Simulation summary

GaSc₇N₈ (space group Pmm2) by SevenNet-0 (machine-learned potential) => bulk modulus K 145 GPa
HgZnSSe (space group P3m1) by PET-MAD-S 1.6 (machine-learned potential) => bulk modulus K 57 GPa
MgS₂ (space group C2/m) by DFT-PBE => bulk modulus K 55 GPa
MgCo₆Si₆ (space group P6/mmm) by MACE-MPA-0 (machine-learned potential) => bulk modulus K 179 GPa
TiPt₃Si₄ (space group Pm) by PET-MAD-S 1.6 (machine-learned potential) => bulk modulus K 152 GPa
GaAlNSb (space group Pm) by PET-OMat-S (machine-learned potential) => bulk modulus K 79 GPa
Ge₃Sn₃N₈ (space group P6̄) by PET-OMat-S (machine-learned potential) => bulk modulus K 93 GPa
MgCdSc4O8 (space group F-43m) by DFT-PBEsol => bulk modulus K 153 GPa
Sn₂C₅Si (space group R3m) by PET-OMAD-S (machine-learned potential) => bulk modulus K 149 GPa
rock-salt ZnTe (space group Fm-3m) by PET-OMat-S (machine-learned potential) => bulk modulus K 56 GPa; vs observed: ZnTe (cubic ZnS type, F-43m): bulk modulus 51 GPa (mean cation polyhedral modulus, equals crystal's by symmetry)
MgSnS₂ (space group P4/mmm), at the lattice parameters of MgSnSe₂ by DFT-PBEsol => bulk modulus K 37 GPa
HMnSe2 (space group Cmcm) by PET-OMat-S (machine-learned potential) => bulk modulus K 40 GPa